Computed values

Q: What does r2SCAN+rVV10 give for amorphous HfO0.938N0.708 (remark: a learned potential made the glass)?
A: The density is 10.02 g/cm³, the elastic modulus is 160 GPa, the average cation CN is 5.94, the average distance between bonded atoms is 2.132 Å and the energy of formation is -2.83 eV atom⁻¹.